The (110) surface of Sc₃CoIn₂ in #123 (d_slab = 4.5 Å) was studied in PBEsol+DMFT, where its largest persistent d-electron local moment in the paramagnet equals 0.265 Bohr magnetons, its maximum instantaneous local moment of a d shell equals 1.471 Bohr magnetons and its quasiparticle mass enhancement equals 1.129. Within PBEsol+DMFT, Nb₃Pd₂Al₃ in #189 is found to have a largest persistent d-electron local moment in the paramagnet of 0.129 Bohr magnetons, a maximum instantaneous local moment of a d shell of 1.765 Bohr magnetons and a quasiparticle mass enhancement of 1.104. Within PBEsol+DMFT, a Mg_{Ti} center in TiCu₂ in #227 (1/8 substitution) is found to have a largest persistent d-electron local moment in the paramagnet of 0.912 Bohr magnetons and a maximum instantaneous local moment of a d shell of 1.831 Bohr magnetons. The (001) surface of SrRu2Ge2 in Fddd (9.7 Å film) was studied in PBEsol+DMFT, where its largest persistent d-electron local moment in the paramagnet equals 0.442 Bohr magnetons, its maximum instantaneous local moment of a d shell equals 1.510 Bohr magnetons and its quasiparticle mass enhancement equals 1.383. Within PBEsol+DMFT, TaNb₂W₁₃ in #38 is found to have a largest persistent d-electron local moment in the paramagnet of 0.026 Bohr magnetons, a maximum instantaneous local moment of a d shell of 1.701 Bohr magnetons and a quasiparticle mass enhancement of 1.010. Within PBEsol+DMFT, a Fe_{Ga} center (site 3 of 8) in Ga₈N₃P₃Sb₂ in #8 (6.25% Fe doping) is found to have a largest persistent d-electron local moment in the paramagnet of 2.894 Bohr magnetons and a maximum instantaneous local moment of a d shell of 3.004 Bohr magnetons. Within PBEsol+DMFT, the (100) surface of K₂MnI₅ in #107 (d_slab = 8.3 Å) is found to have a largest persistent d-electron local moment in the paramagnet of 4.377 Bohr magnetons and a maximum instantaneous local moment of a d shell of 4.452 Bohr magnetons. Within PBEsol+DMFT, MnCoPt6Pd2Ni2 in Pm is found to have a largest persistent d-electron local moment in the paramagnet of 3.806 Bohr magnetons and a maximum instantaneous local moment of a d shell of 3.931 Bohr magnetons. Within PBEsol+DMFT, CuNb2Se6 in C2/m is found to have a largest persistent d-electron local moment in the paramagnet of 0.114 Bohr magnetons, a maximum instantaneous local moment of a d shell of 1.683 Bohr magnetons and a quasiparticle mass enhancement of 1.038. Ca₅MnSe₆ in #12 was studied in PBEsol+DMFT, where its largest persistent d-electron local moment in the paramagnet equals 4.852 Bohr magnetons and its maximum instantaneous local moment of a d shell equals 4.867 Bohr magnetons. Within PBEsol+DMFT, O substituting for N (site 1 of 3) in SrMg2CrN4 in Pmn21 (1 in 16) is found to have a largest persistent d-electron local moment in the paramagnet of 0.948 Bohr magnetons and a maximum instantaneous local moment of a d shell of 1.861 Bohr magnetons. Mn₃Co₂Pt₃Ni₄ in #99 was studied in PBEsol+DMFT, where its largest persistent d-electron local moment in the paramagnet equals 3.778 Bohr magnetons and its maximum instantaneous local moment of a d shell equals 3.910 Bohr magnetons.